DFT results

Be1 N2 O6 in I4̄2d by r2SCAN+rVV10 -> energy of formation -0.83 eV per atom
Cd1 In4 Li4 S4 Se5 in P1̄ by r2SCAN+rVV10 -> volume 24.5 Å³ per atom
Ba2 Fe1 Mo2 Ni1 O12 Sr2 in R3̄m by r²SCAN -> density 6.23 g/cm³, energy above competing phases 21 meV/atom, cohesive energy 5.66 eV/atom, states at Fermi level 0.15 per eV per atom
PrZr2Ir2 in I4/mmm by r²SCAN -> density 10.39 g/cm³, energy above competing phases -14 meV/atom, states at Fermi level 0.67 per eV per atom
Mg1 O2 Rb2 in Ibam by HSE06 -> energy of formation -1.64 eV per atom
indium tantalate in I4₁md by r2SCANh -> computed band gap 4.21 eV
Cl2 Cs1 Tb1 Te1 in Pnma by HSE06 (remark: 4f levels left out) -> computed least direct gap 2.59 eV
Nb6 Ni1 O24 Sc5 in P2/c by r²SCAN -> largest atomic moment 1.96 μB, magnetisation 0.00 T, lead of parallel spins over the best other order -4 meV per magnetic atom
Au1 Cu1 In1 Ti1 in I4̄m2 by HSE06 -> computed band gap 0.00 eV
Au2 Ga1 In1 O4 in P3̄m1 by HSE06 -> computed least direct gap 2.75 eV, computed band gap with spin-orbit coupling 0.85 eV, density 9.98 g/cm³, energy above competing phases 82 meV/atom
Mg34 Si1 Te36 in Pm, Ag interstitial by r2SCAN+rVV10 -> binding energy of one added Ag atom 0.15 eV, volume that one added Ag atom takes up 24.7 Å³, change of the cell's net moment with one Ag atom added 1 μB
O7 V6 in R3̄ by r²SCAN -> largest atomic moment 1.87 μB, magnetisation 0.00 T, lead of parallel spins over the best other order -282.8 meV per magnetic atom